Computed values

Within MACE-MPA-0 (machine-learned potential), trigonal TiSi$_{2}$C$_{3}$ (P3m1) (at 20 GPa) is found to have an average volume per atom of 10.4 Å³/atom. VBiO5 (C2/c) (-0.75% biaxial strain in the (001) plane) was studied in DFT (LDA), where its average volume per atom equals 15.1 Å³/atom.